Simulation summary

formula	symmetry	case	method	remark	result
AsCdPPd₅Y	P4mm	-	r2SCAN	-	volume 17 Å³ per atom
S₃SeZn₄	Amm2	-	r2SCAN+rVV10	-	density 4.757 g/cm³; mean distance to the nearest neighbour 2.439 Å; lattice constant a 7.047 Å; lattice constant b 3.506 Å; lattice constant c 12.34 Å; mean distance from the Zn site to its 5 nearest neighbours 2.505 Å
In4B3P7	Imm2	at 3 GPa	PBEsol	doubtful: the gap is so narrow that the bands may be inverted	electron effective mass 0.57 electron masses
HfZr	P6̄m2	-	PBEsol	-	density of states within about 0.2 eV of the Fermi level 0.977 states/eV per atom; mean Fermi velocity 2.986 10⁵ m/s